Simulation summary

Crystal  Space group  Case  Theory  Remark  Result
Σ51 (551)[1-10] symmetric tilt grain boundary in fluorite CoSi2  -  -  r²SCAN  not checked against measurements; may include another fault beside the boundary; a lower structure may exist; may depend on the cell's size  grain boundary energy 0.989 J/m²; excess volume per area 0.02 Å
gaseous RhCl(PF3)  -  name: chloro(trifluorophosphine)rhodium  ωB97M-V//ωB97X-D3(BJ)  a ground state's spin is unsure  change in the cation's energy on relaxing from the neutral's geometry -1.15 eV; change in the anion's energy on relaxing from the neutral's geometry -0.34 eV
(111) surface of iridium with 25% of its fcc hollows occupied by oxygen in a 2×2 superstructure  -  surface Ir atom (bonded to 9 Ir, and to B of the adsorbate; 1.2 Å below the adsorbate-free surface's top heavy atom) beside reacted BH3 (split into B (on Ir and O), 2 × H (on Ir) and OH (with O from the slab, with no bond to the surface)), coverage 0.98 per nm²  RPBE ΔSCF on r2SCAN+rVV10 geometries  its lab check passed, but had no case like this; other products may be lower  core-level Ir 4f7/2 binding energy (from the Fermi level, calibrated to one measured line) 60.46 eV; core-level Ir 4f7/2 binding-energy shift (relative to the substrate's own line) -0.35 eV
V_O at the 180° (010) domain wall in orthorhombic Pca2_1 HfO₂  -  with the tetragonal pattern reversed and the polar layers in register, which is locally Pbca, charge 0, defect at (0.25, 0.25, 0.25) of the non-polar parent's cell, 4-fold O site, one defect per 53 Å² of wall, wall moving with oxygen crossing the cation plane  HSE06 on r2SCAN+rVV10 geometries  not checked against measurements  barrier for the wall to step through the defect (easier direction) 0.970 eV; barrier for the wall to step through the defect (harder direction) 0.971 eV; highest overall climb for the wall to pass the defect (easier direction) 0.970 eV; highest overall climb for the wall to pass the defect (harder direction) 0.977 eV; barrier for the same area of wall without the defect 0.930 eV
amorphous SiO₂ with a surface OH density of 4.1 nm⁻²  -  band of the Si-O stretch of OH bonded to Si (mixed with the motion of the slab's own bonds; the lower in wavenumber of 2 such; one mode per cell) at the reacting site before the step O-H* + SiPh(OMe)3 → O-SiPh(OMe)2* + MeOH, 1.5 nm² cell  GGA-PBEsol  one small patch, and a learned potential made the glass  mean length of the stretching bonds 1.646 Å
gaseous As(iPr)Cl2  -  name: dichloro(isopropyl)arsine  r2SCAN-D4//ωB97X-D3(BJ)  not checked against measurements  adiabatic ionization energy 8.80 eV; adiabatic electron affinity 1.51 eV; anion vertical detachment energy 3.26 eV
hydroxylated α-Al₂O₃(0001) (15.3 bridging OH/nm²)  -  Cl atom (in Cl5Si2; bonded to Si; accepting an H bond from O; Cl-Si 2.19 Å; one of 3 alike) of the adsorbed product of the step O-H* + Si2Cl6 → O-Si(SiCl3)Cl2* + HCl (SiCl3 = trichlorosilyl), coverage 0.73 per nm²  r2SCAN ΔSCF on r2SCAN+rVV10 geometries  not checked against measurements; the product may have lower forms  core-level Cl 2p3/2 binding-energy shift (relative to Cl bonded to Si in gaseous Si2Cl6) -4.01 eV; initial-state part of the Cl 2p3/2 shift (relative to Cl bonded to Si in gaseous Si2Cl6) -2.98 eV; final-state (screening) part of the Cl 2p3/2 shift (relative to Cl bonded to Si in gaseous Si2Cl6) -1.03 eV
4H-SiC  P6₃mc  4H polytype, averaged over directions  PBEsol (partly with r2SCAN force constants) + Boltzmann transport (3- and 4-phonon scattering)  not checked against measurements  lattice thermal conductivity at 300 K (isotopically pure) 479 W/(m K)
[Ga(C₄H₄O₆)(H₂O)₄]⁺ in aqueous solution  -  octahedral, singlet, ligand bound by 1 alcohol O and 1 carboxyl O, protonated at alcohol O and carboxyl O; ligand, in any protonation state: L-tartrate  ωB97M-V/SMD//B3LYP-D4 with no outer waters  -  intrinsic atomic orbital charge on Ga 1.34 e; intrinsic atomic orbital charge on the L-tartrate ligand -1.20 e; mean intrinsic atomic orbital charge per water ligand 0.21 e; intrinsic atomic orbital charge on the most positive H 0.452 e
the reaction O3* → O2* + O* on Rh(111) precovered with 9.9 O per nm²  -  1.01 nm² cell  harmonic transition-state theory on r2SCAN+rVV10//rev-vdW-DF2  the same calculation in rev-vdW-DF2 missed its lab check on clean surfaces' barriers; the layer rearranges into a higher form than its reference, and a lower one may exist; it may split as it lands; the saddle has no imaginary mode on a rigid slab; the search may have missed a lower arrangement of the layer; the slab's lower magnetic state isn't used  log10 of the forward rate constant in s⁻¹ (200 °C) 8.3; log10 of the forward rate constant in s⁻¹ (300 °C) 9.0; log10 of the forward rate constant in s⁻¹ (400 °C) 9.6
boron-doped wurtzite AlN, 16.7% of cation sites, column-ordered along the c direction  -  stress-free, Al40B8N48 cell  r²SCAN  the same calculation in r2SCAN+rVV10 missed its lab check  optical permittivity perpendicular to c 4.31; optical permittivity along c 4.48
polar orthorhombic (Pca21) ZrO2 with Er on 6.25% of the cation sites and compensating vacancies on 1.56% of the O sites  -  stress-free, one quasi-random Zr30Er2O63 cell, uniform polarization reversal with oxygen crossing the cation planes, through Pbcm  DFT-LDA  the same calculation in r2SCAN+rVV10 missed its lab check; real films switch at far lower fields  intrinsic coercive field from the path's steepest slope (forward) 16.2 MV/cm; intrinsic coercive field from the path's steepest slope (backward) 14.7 MV/cm